Simulation summary

formula, system, theory, remark, Bader charge of the attacked S [e], Bader charge of the leaving S [e]
amorphous-phase GeS2, "reaction S-S + H2O → S-OH + H-S of one molecule with one S-S bond, at one 2.06 Å bond picked for a low transition state, with the attacked S bonded to 1 S and 1 Ge, and the leaving S to 1 S and 1 Ge at an angle of 100° to the bond, before the molecule comes", r2SCAN+rVV10, a learned potential made the glass, -0.32, -0.31